Calculated properties

1. low-density non-crystalline InGaZnO4 (mass density 4.75 g/cm³), Ga atom (bonded to 4 O at 1.83 to 1.88 Å) (the lower in coupling of 2 such), defect-free, quenched sample 3: LAK on r2SCAN geometries (remark: such values missed their lab check; a learned potential made the glass) C_Q(⁷¹Ga) -9.4 MHz